DFT results

[DFT (r2SCAN)] polar orthorhombic ZrO2 (space group 29) with cation-site Y at 6.25% and compensating O vacancies on 1.56% of the O sublattice, (111) thin film, in-plane biaxial strain -1%, one Zr30Y2O63 quasirandom supercell, homogeneous ferroelectric switching along the Pbcm path in which O²⁻ penetrates the cation planes (remark: not checked against measurements): energy barrier for polarization reversal = 139.3 meV per formula unit, relative energy of the reversed state (initial state = 0, dopants not redistributed) = 5.2 meV per formula unit, Psp (half the switching charge along c) = 67.0 μC cm⁻²
[r²SCAN ΔSCF on r²SCAN+rVV10 geometries] bare NiAl (110) substrate, surface Al atom (bonded to 6 Ni and 3 Al, and to F of the adsorbate; 0.2 Å above the adsorbate-free surface's top heavy atom) beside reacted ClF3 (split into Cl (on Al and Ni) and 3 × F (on Al)), adsorption density 1.08 nm⁻² (remark: its lab check passed, but had no case like this; its calibration, in a metal, may not carry over; other products may be lower): Al 2p3/2 core-electron binding energy (CEBE) from EF on a scale anchored to one measured line = 72.62 eV